DFT results

When the reaction HCOOH* → HCO* + OH* on Ir(111) precovered with 1.9 acac per nm² (1.61 nm² cell, acac: acetylacetonate) is calculated with harmonic transition-state theory on optB88-vdW//rev-vdW-DF2 (remark: the same calculation in rev-vdW-DF2 missed its lab check on clean surfaces' barriers), the log10 of the rate constant of the forward reaction in s⁻¹ at 200 °C is 8.6, the log10 of the rate constant of the forward reaction in s⁻¹ at 300 °C is 9.1, the log10 of the rate constant of the forward reaction in s⁻¹ at 400 °C is 9.5 and the log₁₀(k_−1/s⁻¹), reverse step, per site with θ = 1 for each reacting adsorbate, T = 300 °C is 8.7.

We ran DFT-HSE06 on Hf_Al–Hf_Al in sapphire (Al₂O₃) (charge 0, spin 1, about Ci symmetry, nucleus: Al with 6 O at 1.84 to 1.99 Å, 3.27 Å from the atom with the most spin, mean of 2 alike) (remark: the ground state is unsure; the isotropic part lacks core polarization) and found that its isotropic hyperfine parameter a for ²⁷Al is 12.9 MHz and its axial part b of the aluminum-27 hyperfine interaction (A∥ = A_iso + 2b) is 0.49 MHz.

We ran r2SCAN+rVV10 on a polar orthorhombic ZrO₂(001) thin film (space group Pca2_1) with cobalt-terminated CoSi₂(001) top and bottom electrodes shorted together (8 cation planes thick, fluorite-type CoSi2 strained to fit the film, abrupt single-domain model, polarization counted from cubic fluorite, polarized from bottom to top, with one O moved from the film's outermost layer into the electrode at the top interface, one per 53 Å², neutral cell) (remark: not checked against measurements) and found that its relaxed d_min(vac–Zr) is 1.95 Å, its relaxed d_min(vac–O) is 2.38 Å, its relaxed d_min(vac–Co) is 1.66 Å, its relaxed nearest-neighbour distance from the displaced O to Si is 1.69 Å and its relaxed nearest-neighbour distance from the displaced O to Co is 1.86 Å.

When the band of the Al-O stretch of OH bonded to Al and Mo (one mode per cell) at the reacting site after the step O-H* + MoO2Cl2 → O-MoO2Cl* + HCl on AlN(101̄0) with OH and H coadsorbed one per site on all first-layer Al and N atoms respectively (0.9 nm² cell) is calculated with r2SCAN+rVV10 (remark: the product may have lower forms), the average bond length for the stretching mode is 1.751 Å and the Cartesian IFC between the bonded atoms in the bond direction is 17.0 eV/Å².

We ran DFT (LDA) on polar o-Hf₀.₅Zr₀.₅O₂ co-doped on the cation sublattice with Y (9.38%) and V (9.38%) (stress-free, one quasi-random Hf13Zr13Y3V3O64 cell) (remark: not checked against measurements) and found that its mean optical dielectric constant is 5.62.

We ran RPBE//rev-vdW-DF2 on the reaction Rh(acac)(cod)* + O* → Rh(cyclo[CH2CH2CHCHCH2CHCHCH])(acac)* + OH* on Rh(111) precovered with 5.1 O per nm² (1.57 nm² cell, acac: acetylacetonate, cod: 1,5-cyclooctadiene) (remark: the clean surface's cell may differ in width; it binds differently on the clean surface) and found that its change in transition-state energy from the clean surface, with both energies relative to the gas is 0.76 eV.

When the antipolar Pbca phase of HfO₂ with 3.12% cation-site Sc and 1.56% anion-site H substitution (stress-free, one quasi-random Hf31ScO63H cell) is calculated with HSE06 on r2SCAN+rVV10 geometries (remark: not checked against measurements), the calculated band gap Eg (counting any defect levels) is 5.91 eV.

When the removal of one surface atom as H2O(g) on α-cristobalite SiO₂(101) surface, reconstructed and NH₂-decorated, after 4.9 HCl/nm² have adsorbed (1.63 nm² cell) is calculated with HSE06//r2SCAN+rVV10 (remark: not checked against measurements; an upper bound; the surface is metastable, as it has a lower form), the ΔE_rem (minimum over sites found, any ligands supplied by the surface) is 5.45 eV.

When a free-standing (001) slab of monoclinic (P21/c) ZrO₂ with 6 cation layers (2×1 cell, bare, doped with 1 N for O and 1 F for O per 54 Å² cell, dopants in the outermost cation layer) is calculated with r2SCAN on r2SCAN+rVV10 geometries (remark: not checked against measurements), the E_sol(N), HF and NH₃ consumed, H₂O released is 1.034 eV per N and the doping-induced shift of the dopant-side vacuum level relative to the far-side vacuum level is -0.29 eV.

When oxygen interstitial (O_i) in amorphous In₂O₃ (at a site where it rests at charge 0 as a peroxide ion, with O bonded to In at 2.21 Å, In at 2.42 Å, and O bonded to In at 2.25 Å, In at 2.32 Å, In at 2.56 Å, Fermi level at the conduction band minimum, against ½O2) is calculated with HISS (remark: a learned potential made the glass; not checked against measurements, and a related check on crystals missed; a single hole may be bound too weakly; one site in one model), the formation energy at charge -1 is -0.41 eV.

When InP:Sc (F-43m, [Sc] = 1.2×10²¹ cm⁻³, 6.25% of the In sublattice) (periodic array of neutral dopants, at the undoped r2SCAN+rVV10 lattice, no spin-orbit coupling) is calculated with HSE06 on r2SCAN geometries (remark: not checked against measurements), the cell volume times rms matrix element of the dopant potential between conduction states separated by 1.07 Å⁻¹ and lying 0.81 eV from the band edge is 80 eV Å³.

When interstitial Pd in Ta (space group Im-3m) is calculated with PBEsol on r2SCAN geometries (remark: not checked against measurements), the Pd defect formation energy (reference: elemental bulk Pd) is 3.60 eV.

We ran DFT-r2SCAN on Ti_Si–Fᵢ in 4H-SiC (space group P6₃mc, hexagonal) (in its lowest form at each charge) (remark: not checked against measurements) and found that its lowest principal value of the elastic dipole tensor for q = -1, EF = E_VBM (positive = expansive) is 18.2 eV, its intermediate principal component of the defect elastic dipole in charge state -1, Fermi energy at the valence-band maximum, positive for a defect that expands the host is 19.5 eV and its largest elastic dipole eigenvalue at charge -1, Fermi energy at the valence-band maximum (positive if the lattice expands) is 22.5 eV.

When a surface Ta atom (bonded to 5 N, and to C of the adsorbate; 0.6 Å below the adsorbate-free surface's top heavy atom) beside intact adsorbed CF3COOH on structurally distorted (100)-oriented cubic TaN with a bare surface (coverage 0.65 per nm²) is calculated with r2SCAN ΔSCF on r2SCAN+rVV10 geometries (remark: its lab check passed, but had no case like this; the thin slab distorts; the surface is metastable, as it has a lower form; the slab is probably too thin, so it may be 0.4 eV off), the XPS chemical shift of Ta 4f7/2 from the substrate component is -0.46 eV, the initial-state part of BE(Ta 4f7/2) − BE(substrate Ta 4f7/2) is -0.61 eV and the final-state term of ΔEB(Ta 4f7/2) relative to the substrate peak is 0.15 eV.

When an O atom (bonded to 1 In and 2 Ga; to 2 In and 2 Ga without the defect; 1.82 Å from the defect) at an O vacancy (charge +2; the missing O was bonded to 1 In and 2 Ga; nearest metals Ga at 2.1 Å, In at 2.1 Å, Ga at 2.2 Å, Ga at 2.6 Å and Ga at 3.4 Å) in non-crystalline In-Ga oxide of metal composition In:Ga = 1:2 is calculated with LAK on r2SCAN geometries (remark: such values missed their lab check; a learned potential made the glass), the ¹⁷O NMR quadrupolar coupling parameter C_Q is 4.31 MHz.

When a Ga atom (bonded to 4 O at 1.83 to 1.89 Å) (the higher in coupling of 2 such) in amorphous In-Ga-Zn-O (In:Ga:Zn = 1:3:2) (defect-free, quenched sample 8) is calculated with DFT-r2SCAN (remark: such values missed their lab check; a learned potential made the glass), the nuclear quadrupole coupling constant C_Q of ⁷¹Ga is 13.3 MHz and the asymmetry parameter η of the electric field gradient tensor is 0.11.

When rs-GaN with 16.7 cation% Mg and 8.33 cation% Ta (stress-free, one quasi-random Ga36Mg8Ta4N48 cell) is calculated with DFT-PBEsol (remark: not checked against measurements), the a is 4.268 Å.

We ran r2SCAN ΔSCF on r2SCAN+rVV10 geometries on a surface Hf atom (bonded to 6 O, and to N of the adsorbate; 3.2 Å below the adsorbate-free surface's top heavy atom) beside intact adsorbed SiH2(NMe2)2 on amorphous HfO₂ surface with OH at an areal density of 6.7 nm⁻² (coverage 0.84 per nm²) (remark: its lab check passed, but had no case like this; one small patch, and a learned potential made the glass; less sure for a transition metal in a compound) and found that its XPS chemical shift of Hf 4f7/2 from the substrate component is 0.29 eV, its initial-state part of BE(Hf 4f7/2) − BE(substrate Hf 4f7/2) is 0.27 eV and its final-state term of ΔEB(Hf 4f7/2) relative to the substrate peak is 0.02 eV.

We ran r2SCAN on r2SCAN+rVV10 geometries on a surface Cu atom (bonded to O, and to C of the adsorbate; 0.7 Å below the adsorbate-free surface's top heavy atom) beside reacted SiMe3Cl (split into C3H9Si (on Cu and O) and Cl (on Cu)) on bare Cu₂O(111) surface (coverage 0.81 per nm²) (remark: another termination may be more stable; the surface is metastable, as it has a lower form; includes a rearrangement of the slab; other products may be lower) and found that its net Bader charge of the copper atom in the ground state is 0.47 e and its Bader charge of Cu with the core hole (hole charge included) is 1.01 e.

We ran HISS on an intact O site in the near-interface region of amorphous Al₂O₃ on SnO(001) (3.8 Å into the amorphous Al2O3 from interface 2, total charge +1, reaction: O-H → H on another O, sought towards the channel's middle) (remark: one path at one site in one model; an end point may not be fully relaxed; not checked against measurements) and found that its forward activation energy is 1.02 eV.

We ran DFT-r2SCAN on the point defect Nᵢ in orthorhombic TiSi₂ (space group Cmcm, orthorhombic) (most stable site, N next to 3 Si and 2 Ti) (remark: rough, from a coarse k-mesh) and found that its trace of the relaxation volume tensor is 9.4 Å³.

When a Ga atom (bonded to 4 O at 1.81 to 1.92 Å) in non-crystalline In-Ga oxide of metal composition In:Ga = 1:5 (defect-free, quenched sample 7) is calculated with HSE06 on r2SCAN geometries (remark: such values missed their lab check; a learned potential made the glass), the nuclear quadrupole coupling constant C_Q of ⁷¹Ga is 18.2 MHz.

When an I atom (bonded to Hf) of intact adsorbed HfI4 on bare, unpassivated (101) surface of the anatase polymorph of TiO₂ (coverage 0.86 per nm²) is calculated with r2SCAN ΔSCF on r2SCAN+rVV10 geometries (remark: its lab check passed, but had no case like this), the binding energy Eb of the iodine 3d5/2 level with respect to the vacuum level of the surface without adsorbates (calibrated to one measured line) is 623.68 eV.

When a top Cd atom (originally bonded to 7 F) carrying 1 I (the surface has 1 F fewer) on CdF₂(111) (1.50 nm² cell) is calculated with r2SCAN+rVV10, the Bader charge of the Cd atom is 1.42 e, the displacement of the Cd atom toward the vacuum is 0.03 Å, the shortest bond length between the Cd atom and the surface is 2.27 Å and the CN of Cd to the surface (remaining bonds, excluding ligands) is 6.